Simulation summary

Calculations on V8N [Fm-3m] with r2SCAN meta-GGA yield a crystallographic density D_x of 6.104 g/cc, a nearest-neighbor distance averaged over all atoms of 2.130 Å, an a of 7.712 Å and an average distance from the V site to its first coordination shell of 2.573 Å.
Calculations on LiAlSe2 [I4/mcm] with GGA-PBEsol yield a crystallographic density D_x of 3.893 g/cc, a nearest-neighbor distance averaged over all atoms of 2.580 Å, an a of 7.252 Å, a lattice parameter c of 6.225 Å and an average of the 10 shortest interatomic distances from the Li site of 3.090 Å.
With r2SCAN meta-GGA, we obtain for monoclinic BiClInLaS4 [Cm] a crystallographic density D_x of 5.394 g/cc, a nearest-neighbor distance averaged over all atoms of 2.659 Å, an a of 12.48 Å, a b-axis length of 4.013 Å, a lattice parameter c of 8.438 Å and an interaxial angle β in the conventional cell of 114.2 degrees.
With r2SCAN meta-GGA, we obtain for tetragonal LuMgNO [P4/mmm] a crystallographic density D_x of 8.018 g/cc, a nearest-neighbor distance averaged over all atoms of 2.232 Å, an a of 3.261 Å, a lattice parameter c of 4.464 Å and an average of the 6 shortest interatomic distances from the Mg site of 2.281 Å.
Calculations on monoclinic Cl6HgMgZn [Cm] with r2SCAN+D3(BJ) yield a crystallographic density D_x of 4.022 g/cc, a nearest-neighbor distance averaged over all atoms of 2.499 Å, an a of 15.77 Å, a b-axis length of 3.665 Å, a lattice parameter c of 7.323 Å and an interaxial angle β in the conventional cell of 101.1 degrees.
With r2SCAN+D3(BJ), we obtain for trigonal HfI6V [P-31m] (remark: not the ground state) a crystallographic density D_x of 5.426 g/cc, a nearest-neighbor distance averaged over all atoms of 2.833 Å, an a of 7.211 Å, a lattice parameter c of 6.734 Å and an average of the 6 shortest interatomic distances from the Hf site of 2.842 Å.
Calculations on tetragonal AgZn5 [P4/mmm] with r2SCAN meta-GGA yield a crystallographic density D_x of 8.186 g/cc, a nearest-neighbor distance averaged over all atoms of 2.711 Å, an a of 2.759 Å, a lattice parameter c of 11.58 Å and an average of the 12 shortest interatomic distances from the Zn site of 2.738 Å.
Calculations on TmSc2O4I [P4/mmm] with GGA-PBEsol yield a crystallographic density D_x of 6.022 g/cc, a nearest-neighbor distance averaged over all atoms of 2.245 Å, an a of 3.752 Å, a lattice parameter c of 8.812 Å and an average of the 4 shortest interatomic distances from the Sc site of 2.024 Å.